DFT results

- clean C54 TiSi2(001) surface, surface Ti atom (bonded to 8 Si, and to Cl of the adsorbate; 0.1 Å above the adsorbate-free surface's top heavy atom; one of 3 alike) beside reacted GaCl3 (split into Ga (on Si) and 3 × Cl (on Ti)), coverage 0.64 per nm²: RPBE ΔSCF on r²SCAN+rVV10 geometries (remark: its lab check passed, but had no case like this; the thin slab distorts; the surface is metastable, as it has a lower form; its calibration, in a metal, may not carry over; other products may be lower) core-level Ti 2p3/2 binding energy (from the Fermi level, calibrated to one measured line) 454.18 eV
- amorphous InZnO_x (In/Zn = 1/2), O atom (bonded to 1 In and 4 Zn; 1.98 Å from the defect) at interstitial H (charge +1; as a hydroxyl; nearest metals Zn at 2.4 Å, Zn at 2.5 Å, Zn at 2.5 Å, In at 2.6 Å and Zn at 2.6 Å): r2SCAN meta-GGA (remark: not checked against measurements; a learned potential made the glass; without the cell's charged background, about 0.2 eV higher per unit of positive charge; with the core hole its sign may differ) initial-state O 1s binding-energy shift (relative to its element's mean in the defect-free film) 0.19 eV, initial-state O 1s binding-energy shift (relative to the same atom without the defect) 0.30 eV
- gallium monoarsenide, S_As–Ga_As center, charge 0, Cs symmetry, atom: the defect's S, with 4 Ga as neighbours: RPBE at r²SCAN's lattice single-atom (Einstein) wavenumber (stiffest axis, with all other atoms held, 64-site cell, one k-point) 254 cm-1
- diffusion of Ge along the fcc Rh Σ5 (210)[001] symmetric tilt GB: RPBE (remark: the same calculation in r2SCAN missed its lab check; may depend on the cell's width) migration barrier of the Ge interstitial or interstitialcy (along [1-20]) 1.60 eV
- entrance-channel complex of the gas-phase In(NH2)2F + NH3 → In(NH2)3 + HF protolysis, singlet: PBE0-D3(BJ)//ωB97X-D3(BJ) (remark: not checked against measurements) enthalpy at 298 K relative to the separated reactants -88.1 kJ/mol
- amorphous mixed oxide of indium, gallium and zinc in the atomic proportions 1:3:6, Zn atom (bonded to 4 O; 3.73 Å from the defect) at an O vacancy holding one H (charge -1; as H on metal; the missing O was bonded to 1 Ga and 3 Zn; nearest metals Zn at 1.5 Å, Ga at 1.7 Å, Zn at 2.0 Å, Zn at 2.3 Å and Ga at 3.4 Å): r2SCAN meta-GGA (remark: not checked against measurements; a learned potential made the glass; metals trap two of the electrons, and in HSE06 such forms are almost never as stable as charge +1; without the cell's charged background, about 0.2 eV higher per unit of positive charge; with the core hole its sign may differ) initial-state Zn 1s binding-energy shift (relative to its element's mean in the defect-free film) -0.08 eV, initial-state Zn 1s binding-energy shift (relative to the same atom without the defect) -0.01 eV
- amorphous SiO2 with a surface OH density of 4.1 nm⁻², reaction (O)2Al(OiPr)* + H2O → (O)2Al(OH)* + iPrOH (co-reactant's ligand exchange; following O-H* + AlMe2(OiPr) → O-AlMe(OiPr)* + CH4 and then O-H* + O-AlMe(OiPr)* → (O)2Al(OiPr)* + CH4; the grafted Al is bonded to two O, one OH and one Si of the surface), 1.45 nm² cell: RPBE//r²SCAN+rVV10 (remark: not checked against measurements; includes a rearrangement of the surface; one patch of a glass that a learned potential made) adsorption energy before reaction (negative if bound) -0.74 eV
- Nb2O5 glass, one Kr atom, at one cell's lowest site, centred 2.6 Å from the nearest atom of the undisturbed glass, closest contact Kr to O 2.81 Å: r²SCAN on r²SCAN+rVV10 geometries (remark: not checked against measurements; a learned potential made the glass) solution energy (from the free gas, negative if bound) 0.88 eV